Crystal; Space group; System; Theory; Remark; Result; expt.
cadmium monosulfide; C2, No. 5; -; HSE06+D3(BJ); -; computed Eg 1.76 eV; CdS (wurtzite, zincblende): band gap 2.42 eV (300 K, direct)
ordered Sc0.5Ga0.25Al0.25N; P4/mmm, No. 123; -; DFT-r2SCAN; -; computed Eg 0.78 eV; -
In5GaP5Bi; Pmm2, No. 25; -; DFT-PBEsol; -; D(E) averaged from about 0.4 eV below to about 0.4 eV above EF 0.086 states/eV per atom; -
Y3PbC; Pm-3m, No. 221; -; PET-OMAD-S (machine-learned potential); without LO-TO splitting; highest phonon wavenumber at q = 0 (without LO–TO splitting) 390 cm^-1; -
La3PbO2; Fmmm; -; MS-B86bl; -; computed Eg 0.00 eV; -
Se2S; C2, No. 5; +0.5% (010) biaxial strain; HSE06+D3; -; "cell parameter a 7.847 Å; lattice constant b 4.737 Å; lattice parameter c 4.737 Å; crystallographic density Dx 3.584 g/cm3; mean nearest-neighbour distance 2.203 Å; shortest bond length from Se to its first coordination sphere 2.203 Å"; -
AlB4N5; Imm2, No. 44; -; DFT-r2SCAN; without LO-TO splitting; highest phonon wavenumber at q = 0 (without LO–TO splitting) 1163 cm^-1; -
Mg8Cu2AlZn; P422, No. 89; +0.5% uniaxial strain parallel to [001]; DFT-r2SCAN; -; average lateral strain -0.112 %; -